DFT results

Q: What does PBEsol give for trigonal Al₃NPAs in P3m1, no. 156 (-1.6% biaxial strain in the (0001) plane)?
A: The strain normal to the (0001) plane is 1.065 %.

Task: estimate the PBEsol result for Ti2AlGaO6 in R3 (+1.5% biaxial strain in the (0001) plane).
Answer: strain normal to the (0001) plane -1.404 %

Task: estimate the PBEsol result for trigonal RuCoNi in P3m1, no. 156 (+1% biaxial strain in the (0001) plane).
Answer: strain normal to the (0001) plane -0.564 %

Task: estimate the PBE result for rhombohedral Hg₆ZnSeTe₆ in R3m, no. 160 (+1% biaxial strain in the (0001) plane).
Answer: strain normal to the (0001) plane -0.734 %

Task: estimate the LDA result for rhombohedral Pb₂ZrSnO₆ in R3m, no. 160 (+0.8% biaxial strain in the (0001) plane).
Answer: strain normal to the (0001) plane -0.678 %

Q: What does rev-vdW-DF2 give for MnSnN2 in P3m1 (+0.75% biaxial strain in the (0001) plane)?
A: The strain normal to the (0001) plane is -0.256 %.

Task: estimate the PBE+D3(BJ) result for GeSiN2 in R3m (+2% biaxial strain in the (0001) plane).
Answer: strain normal to the (0001) plane -0.028 %

Task: estimate the PBE result for trigonal Na₂SO in P31m, no. 157 (+1% biaxial strain in the (0001) plane).
Answer: strain normal to the (0001) plane -0.461 %